DFT results

Al₂As₂Ga₂GeSe (space group C2) / DFT-LDA (remark: doubtful: it includes the strain energy of another functional's geometry) / energy of mixing from Ga4GeAs2Se and Al4GeAs2Se in the I-42m structure 1.684 meV/atom